Q: What does r2SCAN give for As in an interstitial position in zinc-blende GeSi (F-43m)?
A: The closest arsenic–germanium distance, charge state +1 is 2.42 Å, the closest arsenic–germanium distance, charge state 0 is 2.33 Å and the closest arsenic–silicon distance, charge state -1 is 2.21 Å.

Task: estimate the r2SCAN result for As replacing O in hexagonal germanium dioxide.
Answer: closest arsenic–germanium distance, charge state 0 2.30 Å, off-center distance of the As dopant, charge state 0 0.84 Å, closest arsenic–germanium distance, charge state -1 2.27 Å and off-center distance of the As dopant, charge state -1 0.92 Å